Simulation summary

DFT (r2SCAN) predicts that diffusion of interstitial Ni in AlTi2C (P63/mmc, no. 194) has a Bader charge of Ni in the lowest-energy configuration of -2.73 e, a magnetic moment of the nickel atom in the minimum-energy configuration of 0 Bohr magnetons, a relaxation volume in the lowest-energy state of 6.7 Å³, a shortest Ni-Al distance in the lowest-energy state of 2.20 angstrom and a shortest Ni-Ti distance in the lowest-energy state of 2.83 angstrom.
DFT (r2SCAN) gives Ni migration by the vacancy mechanism in ScAl (Pm-3m) (on Sc's site, paired with a vacancy of Sc) a Bader charge on Ni at the saddle point of -1.68 e, a Ni magnetic moment at the saddle point of 0 Bohr magnetons, a relaxation volume ΔV_rel at the transition state of -12.7 Å³, a d_min(Ni-Al) at the TS of 2.53 angstrom and a d_min(Ni-Sc) at the TS of 2.98 angstrom.
DFT (r2SCAN) gives an extra Ni atom in amorphous ZrSiO4 (charge 0, mean over cells) (remark: a learned potential made the glass) a Ni Bader charge, transition-state configuration of migration of 0.33 e, a total magnetisation at the diffusion saddle point of 0.0 Bohr magnetons, a distance from Ni to its nearest atom at the transition state of migration of 2.00 angstrom and a transition-state strain energy of the glass matrix for migration of 0.67 eV.